First-principles data

We ran DFT-PBE on MnZn (Pm-3m) (remark: not the ground state) and found that its average DOS within approximately ±0.2 eV of the Fermi level is 0.512 states/eV per atom, its average band velocity magnitude at EF is 3.104 10⁵ m/s and its maximum atom-resolved spin moment is 2.795 μB. In the lab, Mn0.50Zn0.50 (alloy, β1, CsCl type, Pm-3m) shows an ordered moment of 3.4 μB (for Mn, canted, total Mn moment, neutron diffraction).

We ran DFT-PBE on CaTiO2Te (P3m1) and found that its unit cell dimension a is 3.660 Å, its lattice constant c is 7.222 Å, its density is 4.905 g cm⁻³, its average nearest-neighbor distance is 2.219 Å and its min. internuclear distance is 1.906 Å.

When the (11-20) surface of L11 PtCu (R-3m) (4.1 Å film) is calculated with DFT-PBE, the average nearest-neighbor distance is 2.593 Å, the separation of the film's two opposite outermost atomic planes is 2.630 Å and the min. internuclear distance is 2.517 Å.

We ran DFT (LDA) on YScInGaN4 (P2/m) and found that its bulk modulus B0 is 200 GPa.

When In2Ga3As5 (C2) is calculated with AM05, the calculated bandgap energy is 0.15 eV. Experimentally, Ga0.6In0.4As (alloy, F-43m) has a band gap of 0.9 eV (polycrystal, direct, n-type, extrapolated to 0 K, optical absorption).

When KMgSb(100) (P4/nmm) (9.7 Å film) is calculated with DFT-PBE, the ionization energy is 3.54 eV.

We ran DFT-PBEsol on CuPt-ordered In2AsSb and found that its E_form is -0.11 eV/atom.

When the (10-10) surface of AuCuSn2 (P-3m1) (11.0 Å film) is calculated with DFT-PBEsol, the average nearest-neighbor distance is 2.643 Å, the separation of the film's two opposite outermost atomic planes is 9.404 Å and the min. internuclear distance is 2.612 Å.